First-principles data

PBE+D3(BJ) run on In2B4N3P3 (Amm2, no. 38), at a pressure of 2 GPa finished: electron effective mass = 0.53 mₑ